Simulation summary

C16H16BrNO3 (No. 2) by r2SCAN+rVV10 => quadrupole coupling size (Br) 535 MHz, highest NQR line (Br) 268 MHz
Ca2GdRuO6 (Pc) by DFT-r2SCAN => quadrupole coupling size (Ru) 26.5 MHz, highest NQR line (Ru) 7.58 MHz
RbIF2 (No. 166) by DFT-r2SCAN => quadrupole coupling size (I) 3464 MHz, highest NQR line (I) 1039 MHz, field gradient Vzz (F) 15.9 ×10²¹ V/m², field gradient's asymmetry (F) 0.00
BaLaON (Pmc21) by DFT-r2SCAN => quadrupole coupling size (La) 39.7 MHz, highest NQR line (La) 7.60 MHz, field gradient Vzz (O) -0.56 ×10²¹ V/m², field gradient's asymmetry (O) 0.73, quadrupole coupling size (O) 0.346 MHz, highest NQR line (O) 0.096 MHz
intermetallic BaCa3Zn (No. 11) by DFT-r2SCAN => quadrupole coupling size (Zn) 3.11 MHz, highest NQR line (Zn) 0.922 MHz
intermetallic SrCaSn6 (No. 187) by DFT-r2SCAN => quadrupole coupling size (Ca) 0.822 MHz, highest NQR line (Ca) 0.176 MHz
intermetallic NbZnGa2 (No. 119) by DFT-r2SCAN => quadrupole coupling size (Zn) 9.12 MHz, highest NQR line (Zn) 2.74 MHz
rubidium potassium lanthanum fluoride (RbK2LaF6) (No. 146) by DFT-r2SCAN => quadrupole coupling size (La) 25.1 MHz, highest NQR line (La) 5.38 MHz
intermetallic TaIrAl (No. 107) by DFT-r2SCAN => quadrupole coupling size (Al) 4.12 MHz, highest NQR line (Al) 1.24 MHz
vanadium manganese nickel phosphide (VMn2NiP2) (No. 26) by DFT-r2SCAN => quadrupole coupling size (Ni) 6.62 MHz, highest NQR line (Ni) 3.46 MHz
intermetallic ScNiPd (No. 12) by DFT-r2SCAN => quadrupole coupling size (Ni) 17.3 MHz, highest NQR line (Ni) 8.66 MHz
NaAlC2N4 (No. 60) by DFT-r2SCAN => quadrupole coupling size (Al) 1.13 MHz, highest NQR line (Al) 0.326 MHz, field gradient Vzz (C) -4.10 ×10²¹ V/m², field gradient's asymmetry (C) 0.06